First-principles data

- W(110) (clean) vs. a-HfO₂ (6.7 OH nm⁻²), initial uptake of tetrakis(dimethylamido)hafnium after the inhibitor benzaldehyde (100 Pa; a full layer wherever it stays), 10 Pa precursor partial pressure: transition-state theory on rev-vdW-DF2//r²SCAN+rVV10 (no better than guessing on published processes) (remark: this method missed its lab check on sticking probabilities; first steps on ideal surfaces, not a film's selectivity; one patch of a glass that a learned potential made; this approach missed its lab check on selectivity; uptake on W(110) may be too high) log10 of the uptake rate ratio of W(110) to HfO₂ at 150 °C -7.8, log10 of the uptake rate ratio of W(110) to HfO₂ at 250 °C -8.4, log10 of the uptake rate ratio of W(110) to HfO₂ at 350 °C -8.6